Computed values

According to rev-vdW-DF2, CCHC on Rh(111) with 4.0 preadsorbed CH3C per nm² (1.01 nm² surface supercell) has a shortest bond from adsorbate C to surface Rh of 1.94 Å, a C-C bond length within the adsorbate of 1.45 Å and a C-H bond length within the adsorbate of 1.10 Å.